Simulation summary

Formula & Space group & Method & Result \\
\hline
tantalum vanadium molybdenum oxide TaV$_2$MoO$_6$ & No. 146 & r²SCAN+U & formation energy relative to the convex hull 69 meV per atom; volumetric mass density 6.98 g/cm³; formation enthalpy with spin-orbit coupling -2.497 eV/atom \\
ScPuBr5 & P21/m & r²SCAN+rVV10 & V$_{zz}$ at the Sc nucleus 1.80 ×10²¹ V/m²; scandium electric field gradient (EFG) asymmetry parameter 0.87; magnitude of the Sc quadrupole coupling constant 9.56 MHz; position of the highest-frequency peak in the scandium NQR spectrum 1.88 MHz \\
yttrium zinc aluminum germanide YZnAlGe$_2$ & No. 156 & DFT-r2SCAN & cell volume per atom 20.4 Å³/atom \\
KAsF6 & R-3 & DFT-r2SCAN & per-atom electron population of the occupied F(2p) states 5.6; occupied F 2p band center relative to the valence band maximum -1.67 eV \\